With r2SCAN, we obtain for a (100) film of MnPd2Ga (about 8 Å thick ({110} on the underlying tetragonal axes), with Cd for the outermost Ga) a magnetic moment of 1.2 μB per atom. With PBEsol, we obtain for the CrCu$_8$(001) surface (I4/mmm) (3.6 Å slab) a magnetic moment of 0.5 μB per atom.